Simulation summary

| Crystal | System | Theory | Remark | Result |
|---|---|---|---|---|
| attack of HF in water that splits the Ga–O bond of the anionic gallium silicate model cluster [Ga(OH)₃–OSi(OH)₃]⁻ | 3 additional explicit water molecules, 1 M etchant, pathway in which the metal first binds the incoming group | ωB97M-V/SMD//B3LYP-D4 | this method missed its lab check; the metal has fewer neighbors than in many solids, so may react far more easily than its film; the metal may hold too few waters; ωB97M-V's barriers on metals are below measured ones; forms with a further bridge, which can be much lower, were left out | gas-phase electronic contribution to the activation free energy at 25 °C 58.4 kJ/mol; continuum solvation contribution to the Gibbs energy of activation at 25 °C -1.8 kJ/mol; zero-point correction to the Gibbs free energy barrier at 25 °C -6.4 kJ/mol; thermal enthalpy part of the Gibbs energy barrier at 25 °C -5.4 kJ/mol; −TΔS contribution to ΔG‡ at 25 °C 11.9 kJ/mol |
| Al(C₂H₅)₃Cl on Al/Sc-terminated Al₃Sc(111) | - | rev-vdW-DF2 | - | d_min(C–Sc), adsorbate C to surface Sc 2.75 angstrom; d_min(H–Sc), adsorbate H to surface Sc 2.29 angstrom; d_min(Cl–Al), adsorbate Cl to surface Al 2.53 angstrom; d_min(Cl–Sc), adsorbate Cl to surface Sc 2.64 angstrom; d_max(Al-C) within the adsorbate 2.02 angstrom; r(C–C) within the adsorbate 1.54 angstrom |